Simulation summary

According to r²SCAN+rVV10, RuRhCo2 in Cmmm, No. 65 ((001)-plane biaxial strain: +1.6%, cell clamped out of plane) (remark: doubtful) has an energy relative to the unstrained cell of 9.202 meV/atom and a mean in-plane stress, positive in tension of 7.332 GPa.